Calculated properties

Formula; Symmetry; System; Theory; Remark; Result; expt.
CaO2; Pna21; -1% biaxial strain in the (001) plane; PET-OMat-S+D3(BJ) (machine-learned potential); -; V/N 12.4 Å³ per atom; -
Br3Sc; R-3; -; rVV10; -; ΔE_f -2.03 eV per atom; formation enthalpy = -743.1 kJ/mol (298 K)
Mg5Ni; P4/mmm; -; DFT-LDA; -; density of electronic states g(E) within roughly 0.2 eV on either side of the Fermi level 0.442 states/eV per atom; -
BaIrRhSn2; I-4m2; -; DFT (PBEsol); -; resistivity ρ at 300 K 28.9 micro-ohm cm; -
NaCO3; R-3c; -; DFT-LDA; -; calculated energy gap 0.00 eV; -
Br5In2K3; I4/mmm; +1.12% shear strain between [110] and [001]; DFT (PBEsol); -; lowest optical phonon frequency at Γ (imaginary shown as negative) 14.71 1/cm; -
AgTi2Zr; P4/mmm; -; EAM (force field); without LO-TO splitting; highest optical phonon frequency at Γ 245 1/cm; -
BeCdGe2As4; I-4; -; DFT (r2SCAN); -; "density 5.231 g/cm³; mean NN distance 2.375 Å; a-axis lattice constant 5.664 Å; unit-cell parameter c 11.21 Å; mean distance d_avg of the 4 nearest atoms from the Ge site 2.451 Å"; -